Simulation summary

RPBE//r²SCAN+rVV10 predicts that the reaction Hf-O-H* + Ti(OMe)4 → Hf-O-Ti(OMe)3* + MeOH (next cycle's ligand exchange; following O-H* + HfCl4 → O-HfCl3* + HCl and then O-HfCl3* + H2O → O-HfCl2(OH)* + HCl and then O-HfCl2(OH)* + H2O → O-HfCl(OH)2* + HCl and then O-HfCl(OH)2* + H2O → O-Hf(OH)3* + HCl; the grafted Hf is bonded to one O and one OH of the surface) on α-cristobalite SiO2(101) terminated by 4.9 non-geminal single silanol groups per nm² (lateral cell area of 1.63 nm²) (remark: r2SCAN+rVV10 missed its lab check on barriers) has an activation energy from the adsorbed state of 0.84 eV, a transition-state energy relative to the separated reactants of 0.35 eV, a reverse barrier from the adsorbed products of 0.71 eV and a ΔE‡_overall, largest rise from any state to a subsequent one, desorption step included of 0.84 eV.

RPBE//r²SCAN+rVV10 predicts that the etch step (*Si)2SiCl2 + Cl(g) → (*Si)SiCl3 + *Si• (Cl• breaking the Si-Si back bond; once the site has reacted with 1 Cl2) on (2×1) Si(100) with Cl on every dimer atom, one each (A = 1.18 nm² per surface cell) (remark: r2SCAN+rVV10 missed its lab check on barriers; includes the strain of a crowded layer; semilocal DFT tends to lower or remove radicals' barriers; the path was followed in a higher electronic state; the saddle may be that of another motion) has an activation energy from the adsorbed state of 0.45 eV and a reverse activation barrier, Ea,rev of 2.04 eV.